Computed values

Within DD-PBE0 on HSE06 geometries, a substitutional Sb impurity paired with a substitutional Se impurity in Si (charge 0, spin 1/2, about C3v symmetry, nucleus: Se with 3 Si at 2.42 Å, part of the defect, 2.42 Å from the atom with the most spin) (remark: probably depends on the cell's size; the isotropic part lacks core polarization) is found to have a Fermi contact hyperfine parameter a of ⁷⁷Se of 703 MHz and an axial part b of the ⁷⁷Se hyperfine interaction (A∥ = a_iso + 2b) of 15.5 MHz.